First-principles data

barium magnesium hydride (Ba2MgH6) (space group P-3m1), lattice parameters set to Sr2MgH6 values
functional: HSE06
calculated energy band gap: 3.82 eV

GaAlNAs (space group Cc)
functional: HSE06
calculated energy band gap: 2.10 eV